B12SbP (R3m) was studied in MACE-MPA-0 (machine-learned potential), where its isotropic aggregate VS equals 5.610 km/s and its Debye temperature derived from elastic moduli equals 867.4 K. The (11-20) surface of HfZrCu6 (R-3) (11.1 Å film) was studied in DFT (r2SCAN), where its average nearest-neighbor distance equals 2.477 angstrom, its vertical distance between the film's topmost and bottommost nuclei equals 9.870 angstrom and its minimum interatomic distance equals 2.390 angstrom. tetragonal Ga2AsBi (I-42d) was studied in vdW-DF3-opt2, where its K0 equals 49 GPa. tetragonal intermetallic Fe9Co2Pt (P4/mmm) was studied in DFT (LDA), where its density of states within about 0.4 eV of the Fermi energy equals 0.950 states/eV per atom, its near-EF spin polarization equals -19.38 % and its maximum site-projected spin moment equals 2.533 μB. Within DFT (LDA), Si substituting for Al in Nb6PtAl (Pm-3) (1 in 4) (remark: doubtful: it includes the strain energy of another functional's geometry) is found to have an energy of substitution of -0.7 eV. Ge(As) in tetragonal InAsS4 (I-4) (1-in-5 replacement) was studied in PET-OMat-S+D3(BJ) (machine-learned potential), where its energy of substitution equals -0.4 eV. Ni(Ir) (next to 6 Gd and 3 In) in trigonal intermetallic GdIrIn (P31m) (1-in-9 replacement) was studied in DFT (r2SCAN), where its density of states within about 0.4 eV of the Fermi energy equals 0.638 states/eV per atom, its near-EF spin polarization equals 9.02 %, its cell spin magnetic moment equals 65.19 μB and its maximum site-projected spin moment equals 7.146 μB. Within DFT (r2SCAN), monoclinic Cu2CdGeSSe3 (Cm) is found to have a volume per atom of 22 Å3/atom. Within hybrid DFT (HSE06), a sheet of ScGeBiTe4 (R3m) (1 layer) (remark: doubtful) is found to have an electron affinity of 4.8 eV. Within PBEsol+SOC, the (110) surface of USeTe (Pnma) (3.7 Å film) is found to have an electron affinity of 4.6 eV. monoclinic Sb2TeSe4 (C2/m) was studied in HSE06+D3(BJ) (remark: doubtful: the cell and its end members may not have kept one structure), where its energy of mixing ΔE_mix (reference states: Sb2Te5 and Sb2Se5, both in space group C2/m) equals -52.52 meV atom⁻¹. Sc4Mn4Pb3Si (I4mm) was studied in MACE-MPA-0 (machine-learned potential), where its G_Hill equals 25.69 GPa, its VRH Young's modulus equals 68.39 GPa, its Γ-point frequency of the computational cell's topmost phonon branch equals 349.6 1/cm, its energy of mixing ΔE_mix (reference states: ScMnPb and ScMnSi, both in space group P4/nmm) equals 34.48 meV atom⁻¹, its ν (Hill average) equals 0.331 and its vL (polycrystal) equals 3.722 km/s.